Simulation summary

Si(110):H (one H per top-layer Si), reaction Si-H* + AlMe3 → Si-AlMe2* + CH4 (ligand exchange on a hydrogen-ended surface), simulation cell of area 1.25 nm² by HSE06-D3(BJ)//r²SCAN+rVV10 (remark: not checked against measurements) => adsorption energy before reaction (negative if bound) -0.55 eV, reaction energy (from the separated reactants to the separated products) -0.80 eV, reaction energy (from the separated reactants to the adsorbed products, before desorption) -0.96 eV, desorption energy of the gaseous product 0.16 eV
the reaction Mo(acac)2* + H* → Mo(acac)* + Hacac* on Mo(111), Hacac: acetylacetone (enol), acac: acetylacetonate by harmonic transition-state theory on RPBE//rev-vdW-DF2 (remark: a much lower path may exist; only an estimate, as no saddle converged) => log10 of the forward rate constant in s⁻¹ (200 °C, per site at unit coverages) -35.3, log10 of the forward rate constant in s⁻¹ (300 °C, per site at unit coverages) -26.9, log10 of the forward rate constant in s⁻¹ (400 °C, per site at unit coverages) -21.0, log10 of the backward rate constant in s⁻¹ (300 °C, per site at unit coverages) -18.0
amorphous Ga-Zn-O with Ga:Zn = 1:2, Zn atom (bonded to 4 O; 3.48 Å from the defect) at an O vacancy (charge +2; the missing O was bonded to 2 Ga and 2 Zn; nearest metals Zn at 2.1 Å, Ga at 2.2 Å, Ga at 2.5 Å, Zn at 2.6 Å and Zn at 3.1 Å) by HSE06 on r²SCAN geometries (remark: such values missed their lab check; a learned potential made the glass; includes a lasting rearrangement of the glass) => quadrupole coupling C_Q of ⁶⁷Zn 32.4 MHz
Si–H bond-breaking reaction of SiH$_2$(OH)-H with HF in water, with 3 extra explicit water molecules and 1 M etchant, via an associative route by B3LYP-D4/C-PCM (remark: this method missed its lab check) => Gibbs energy rise at 25 °C (between the two points that set ωB97M-V's barrier) 74.2 kJ/mol
Pca2₁ HfO$_2$ with 6.25% Na on cation sites, compensated by vacancies on 4.69% of O sites, zero external stress, single Hf$_{30}$Na$_2$O$_{61}$ SQS cell, concerted ferroelectric switching via tetragonal geometry by DFT (LDA) (remark: the same calculation in r2SCAN+rVV10 missed its lab check; the tetragonal structure is distorted; real films switch at far lower fields) => intrinsic coercive field from the path's steepest slope (forward) 8.7 MV/cm, intrinsic coercive field from the path's steepest slope (backward) 13.9 MV/cm
hexafluorobutadiene adsorbed on chlorinated monoclinic HfO2(-111), with 2.3 terminal Cl and 6.9 bridging Cl per nm², molecular adsorbate, areal density 0.76 nm⁻² by r²SCAN+rVV10 => net Bader charge on the adsorbate -0.02 e, vacuum level shift on adsorption -0.13 eV
iridium monosilicide (IrSi) (Pnma, No. 62), cadmium diffusing interstitially, c > a > b by optB86b-vdW on r²SCAN geometries (remark: not checked against measurements) => migration barrier (along [010]) 1.62 eV, migration barrier (in all three dimensions) 2.01 eV, solution energy at the highest saddle (against bulk Cd) 4.85 eV
solid Ca(dme)(C5H5)2, molecular crystal, space group Fdd2, 2 formula units per primitive cell by r²SCAN+rVV10//rev-vdW-DF2 (remark: the same calculation in rev-vdW-DF2 missed its lab check on differences between like compounds; melting and decomposition are ignored) => log10 of the vapor pressure in Pa (25 °C) -7.3, log10 of the vapor pressure in Pa (150 °C) -0.2, log10 of the vapor pressure in Pa (200 °C) 1.5, log10 of the vapor pressure in Pa (250 °C) 2.9, sublimation temperature at a vapor pressure of 1 Torr 493 K
bare Pt(111), N atom (in H3NSi3; bonded to 3 Si, and to Pt of the surface) of reacted trisilylamine (split into H3NSi3 (on Pt) and 6 × H (on Pt)), coverage 0.94 per nm² by r²SCAN ΔSCF on r²SCAN+rVV10 geometries (remark: not checked against measurements; other products may be lower) => core-level N 1s binding-energy shift (relative to N bonded to 3 Si in gaseous SiH3(NSi2H6), after adding the adsorbate-free surface's work function) -1.08 eV, initial-state part of the N 1s shift (relative to N bonded to 3 Si in gaseous SiH3(NSi2H6), after adding the adsorbate-free surface's work function) 2.28 eV, final-state (screening) part of the N 1s shift (relative to N bonded to 3 Si in gaseous SiH3(NSi2H6), after adding the adsorbate-free surface's work function) -3.36 eV
alpha-alumina (R-3c, No. 167), germanium substituting for aluminum neighboring nitrogen substituting for oxygen, most stable configuration of each charge state by DD-r²SCAN (remark: the supercell may bias an open shell's anisotropy; not checked against measurements) => slope of the formation energy with tensile biaxial strain in the (001) plane (charge +1, Fermi level at the valence band top) -27 meV/%, slope of the formation energy with tensile strain under uniaxial stress along [100] (charge +1, Fermi level at the valence band top, minimum over orientations) -32 meV/%, slope of the formation energy with tensile strain under uniaxial stress along [100] (charge +1, Fermi level at the valence band top, maximum over orientations) 3 meV/%
amorphous InGaZnO_x (In/Ga/Zn molar ratio 2/1/2), Zn atom (bonded to 4 O at 1.91 to 2.01 Å), quenched structure 6, no defects by HSE06 on r²SCAN geometries (remark: such values missed their lab check; a learned potential made the glass) => quadrupole coupling C_Q of ⁶⁷Zn 22.8 MHz
the gas-phase protolysis BF(CH3)2 + HF → BF2CH3 + CH4 by transition-state theory with Eckart tunneling on ωB97M-V//ωB97X-D3(BJ) (remark: this method missed its lab check on rates) => log10 of the reaction probability per collision (100 °C, high-pressure limit) -16.3, log10 of the reaction probability per collision (200 °C, high-pressure limit) -13.8, log10 of the reaction probability per collision (300 °C, high-pressure limit) -12.1, log10 of the reaction probability per collision (400 °C, high-pressure limit) -10.8
a-Si$_2$N$_2$O with coverages of 1.7 nm⁻² for NH$_2$, 3.4 nm⁻² for OH and 3.4 nm⁻² for NH, etch step (*NH)2(*O)SiF + HF(g) + HF(g) → (*NH)(*O)SiF2 + *NH2 + HF(g) (HF breaking the Si-N back bond, with a second HF as the proton's relay), 1.18 nm² cell, at the silicon atom that initially has bonds of 1.59 Å to fluorine, 1.64 Å to oxygen and 1.69 and 1.71 Å to nitrogen and loses the 1.71 Å bond by HSE06-D3(BJ)//r²SCAN+rVV10 (remark: not checked against measurements; its edge-sharing tetrahedra may be unusually reactive; one patch of a glass that a learned potential made; one site of one small amorphous model; the surface is metastable, as it has a lower form) => reaction energy (from the separated reactants to the separated products) -1.17 eV, reaction energy (from the separated reactants to the adsorbed products, before desorption) -1.50 eV, desorption energy of the gaseous product 0.33 eV
IrAl (Pm-3m, No. 221), cadmium substituting for iridium by optB86b-vdW on r²SCAN geometries (remark: not checked against measurements) => solution energy (against bulk Cd and bulk Ir) 3.10 eV
polar orthorhombic ZrO$_2$ (space group 29) with a cation-site Ce fraction of 12.5%, (111) film, ε$_{xx}$ = ε$_{yy}$ = 0%, single SQS cell (Zr$_{28}$Ce$_4$O$_{64}$), lowest unconstrained switching pathway found, 32 f.u. switched by DFT-r2SCAN (remark: not checked against measurements) => switching barrier 21.8 meV per formula unit
amorphous In-Zn oxide (In:Zn = 1:3), O atom (bonded to 1 In and 3 Zn at 1.96 to 2.13 Å), defect-free, quenched sample 7 by HSE06 on r²SCAN geometries (remark: such values missed their lab check; a learned potential made the glass) => quadrupole coupling C_Q of ¹⁷O 3.59 MHz
c-boron nitride, chlorine interstitial, defects of charge +1, ignoring scattering from mobile carriers by PBEsol (partly with r²SCAN force constants) + T-matrix and Boltzmann transport (remark: the same calculation in r2SCAN missed its lab check on dopants that give free carriers; the defect's scattering is probably a little low; may not be converged in the phonon mesh; from a small supercell, whose images affect the defect strongly; rough, as an atom is too loosely held to be harmonic; rough, as its distortion may be an artifact of one k-point) => threshold defect concentration (lowering the lattice thermal conductivity at 300 K by 10%) 2.7e+18 cm⁻³, threshold defect concentration (lowering the lattice thermal conductivity at 300 K by 50%) 3.4e+19 cm⁻³
Cl atom on the mixed Co/Si-terminated CoSi(100) surface bearing 3.4 N(CH$_3$)$_2$/nm², A = 1.17 nm² by rev-vdW-DF2 => shortest bond from adsorbate Cl to surface Co 2.27 Å
Al(CH3CH(CH2)CH3)3 adsorbed on Al/Ni-terminated NiAl(110) precovered with 1.2 iPr-amd per nm², 1.64 nm² cell, iPr-amd: N,N'-diisopropylacetamidinate by rev-vdW-DF2 (remark: this method missed its lab check on clean surfaces; it may split as it lands; an adsorbed state may be short-lived; it binds differently on the clean surface) => change in adsorption energy from the clean surface (positive if weaker) 0.70 eV
β-Si$_3$N$_4$(0001) with NH$_2$ and NH coverages of 6.0 and 6.0 nm⁻², band of the Si-N stretch of NH2 bonded to Si (2 modes per cell) at the reacting site after the step N-H* + SiPh(OMe)3 → N-SiPh(OMe)2* + MeOH, simulation cell of 1.5 nm² by rev-vdW-DF2 (remark: not checked against measurements; the product may have lower forms) => infrared intensity (per cell, field normal to the surface) 24 km/mol
rhombohedral LaAlO3 (R-3c), Ca on La's site next to a vacancy of O, in its lowest form at each charge by DD-r²SCAN (remark: the pair may not be bound; its two charges lie on unlike sites or axes; not checked against measurements) => transition level above valence band (0/-1) 4.70 eV
β-Ga2O3 (C2/m), Se on O's site, on the O site with 3 Ga neighbours at a mean 1.91 Å, net spin 0 μB at charge +2 and 1 μB at charge +1 by DD-r²SCAN (remark: a lower electronic state was found; one charge is never the lowest (negative U); the host also self-traps holes; such values missed their lab check) => vertical photoionization energy (hole release from charge +2) 4.97 eV
indium phosphide (InP), palladium substituting for indium, net spin moment: 2 μB for charge -1, 1 μB for charge -2 by HISS + one-dimensional multiphonon theory with HSE06 coupling (remark: the spin is unsure; from an extrapolated curve; other routes probably dominate; such values missed their lab check badly, and real capture can be far faster) => direct multiphonon capture cross-section at 300 K (electron capture at charge -1) 2.3e-20 cm²
pristine Si$_{0.5}$Ge$_{0.5}$(100) with buckled dimers in a p(2×2) arrangement, surface Si atom (bonded to 3 Ge, and to N of the adsorbate; 0.3 Å below the adsorbate-free surface's top heavy atom) beside intact adsorbed SiMe3(NHSiMe3), adsorbed at a surface density of 0.82 × 10¹⁴ per cm² by r²SCAN+rVV10 (remark: one random arrangement of the alloy) => shortest bond length Si-Ge 2.44 Å, longest bond length Si-Ge 2.49 Å, bond length Si-N (to the adsorbate) 2.00 Å
SiH-CH$_2$ at a corner of Si$_4$(CH$_2$)$_6$ (other corners bearing H, cluster model of SiC) + HF$_2$⁻ in water, Si-C bond cleavage, explicit solvation by 3 extra waters, 1 molar etchant, direct channel, not via an adduct by r²SCAN-D4/SMD//B3LYP-D4 (remark: this method missed its lab check) => Gibbs energy of the reactant complex relative to the separated reactants (25 °C) 25.4 kJ/mol, Gibbs energy of the transition state relative to the separated reactants (Si-F forms, Si-C breaks and H transfer, 25 °C) 156.0 kJ/mol, Gibbs energy of the product complex relative to the separated reactants (25 °C) -52.9 kJ/mol
SiBrI* dissociation into SiI* + Br* on ScSi(010) (Sc/Si termination, c < a < b setting) by r²SCAN+rVV10//rev-vdW-DF2 (remark: not checked against measurements) => reaction energy (each species adsorbed separately) -1.81 eV
diamond (carbon), substitutional osmium dopant, charge -1, spin 1/2, about C3v symmetry, nucleus: C with 4 C at 1.51 to 1.55 Å, 3.82 Å from the atom with the most spin, mean of 3 alike by DFT-HSE06 => isotropic ¹³C hyperfine coupling a 42.1 MHz, axial ¹³C hyperfine coupling b (A∥ = a + 2b) 2.09 MHz, net spin on the atom (in its Voronoi cell) 0.023 electrons, net s spin on the atom (in its PAW sphere) 0.005 electrons, net p spin on the atom (in its PAW sphere) 0.010 electrons
SiH$_3$N(CH$_3$)$_2$* → N(CH$_3$)$_2$* + SiH$_3$* on tetragonal WSi$_2$(112) (Si-terminated) with 18.5 W/nm² preadsorbed, A = 1.24 nm² by harmonic transition-state theory on rev-vdW-DF2 (remark: this method missed its lab check on clean surfaces' barriers; a pose with a barely broken bond is lower; an adsorbed state may be short-lived; it may split as it lands; the barrier may be too high, as the path starts above the reactants' lowest state; the layer is metastable; may be too fast, as any rise to the separated fragments isn't counted; further bonds break past the saddle) => log10 of the forward rate constant in s⁻¹ (200 °C) 3.1, log10 of the forward rate constant in s⁻¹ (300 °C) 4.8, log10 of the forward rate constant in s⁻¹ (400 °C) 5.9
gas-phase dissociative ionization e⁻ + NMe2Pr → nPr + NMe2⁺ (rearranged) + 2 e⁻, parent molecule: N,N-dimethylpropylamine by PBE0-D3(BJ)//ωB97X-D3(BJ) => thermochemical threshold energy at 0 K 9.00 eV
a bilayer of GaSe-type GaInS2 (S-Ga-In-S from the bottom) on GaSe-type GaInS2 (S-In-Ga-S from the bottom) with its upper layer shifted 1/6 of the cell's long diagonal from AbbA AccA stacking, sites lettered from the bottom, anions in capitals, AbbA BaaB is at 1/3 by r²SCAN+rVV10 (remark: not checked against measurements) => energy relative to AbbA BaaB stacking 47.85 meV per unit cell, interlayer spacing between the facing atomic planes 3.525 Å
4H-SiC (P63mc), C on Si's site next to vanadium (V, which isn't a vacancy) on Si's site, 4H polytype, charge 0, C1 symmetry by PBEsol at r²SCAN's lattice => mean distance from C to 4 C neighbours (for the defect's C, 96-site cell, one k-point) 1.648 Å
(101)-oriented α-cristobalite SiO$_2$ with a single-silanol surface concentration of 4.9 × 10¹⁴ cm⁻², Si atom (in a molecule with no bond to the surface; bonded to 2 H and 2 N) of intact adsorbed SiH2(NMe2)2, adsorbed at a surface density of 0.61 × 10¹⁴ per cm² by r²SCAN on r²SCAN+rVV10 geometries => Bader charge of Si (ground state) 2.84 e, Bader charge of Si (with the core hole, counting its charge) 2.40 e, adsorbate's gain of Bader electrons with the core hole (which overstates the charge transfer) 0.08